Simulation summary

Crystal & System & Method & Mean 2D Young's modulus [N/m] \\
\hline
AlBN$_2$ & ultrathin sheet & PBE & 148.7 \\
Al$_6$Te$_3$SeS$_2$ & ultrathin sheet & MACE-MPA-0 (machine-learned potential) & 49.27 \\
B2PN & sheet & PBE & 175.6 \\
AlB$_3$N$_4$ & ultrathin sheet & PET-OMat-S (machine-learned potential) & 179.8 \\
BiI3 & sheet & PBE & 9.22 \\
Si7C & sheet & GFN1-xTB (tight binding) & 58.12 \\
Mg$_3$Br$_4$Cl$_2$ & ultrathin sheet & PBEsol & 34.69 \\
Mo3Se2S4 & sheet & r2SCAN+rVV10 & 127.1 \\